Calculated properties

Calculations on Au1 Sc2 in P-62m, #189 with r2SCAN yield a plasma energy of 2.00 eV, a root mean square (RMS) electron velocity on the Fermi surface of 2.35 ×10⁵ m/s, a product of electrical resistivity ρ and carrier mean free path λ of 31.7 ×10⁻¹⁶ Ω m², a smallest intraband plasma frequency of 1.86 eV, a highest plasma frequency ω_p in any direction of 2.06 eV and a ρ × λ (best axis) of 27.7 ×10⁻¹⁶ Ω m².
Calculations on Pt5AlSn in P4/mmm with r2SCAN yield a plasma energy of 4.36 eV, a root mean square (RMS) electron velocity on the Fermi surface of 5.31 ×10⁵ m/s, a product of electrical resistivity ρ and carrier mean free path λ of 16.5 ×10⁻¹⁶ Ω m², a smallest intraband plasma frequency of 4.08 eV, a highest plasma frequency ω_p in any direction of 4.50 eV and a ρ × λ (best axis) of 14.6 ×10⁻¹⁶ Ω m².
With r2SCAN, we obtain for Al2 Mn1 Sc8 in Immm, #71 a plasma energy of 2.10 eV, a root mean square (RMS) electron velocity on the Fermi surface of 2.26 ×10⁵ m/s, a product of electrical resistivity ρ and carrier mean free path λ of 27.1 ×10⁻¹⁶ Ω m², a smallest intraband plasma frequency of 1.52 eV, a highest plasma frequency ω_p in any direction of 2.41 eV and a ρ × λ (best axis) of 19.1 ×10⁻¹⁶ Ω m².
With r2SCAN, we obtain for Mg3Pd2Al9 in Immm a plasma energy of 5.23 eV, a root mean square (RMS) electron velocity on the Fermi surface of 8.09 ×10⁵ m/s, a product of electrical resistivity ρ and carrier mean free path λ of 15.2 ×10⁻¹⁶ Ω m², a smallest intraband plasma frequency of 4.60 eV, a highest plasma frequency ω_p in any direction of 5.56 eV and a ρ × λ (best axis) of 13.8 ×10⁻¹⁶ Ω m².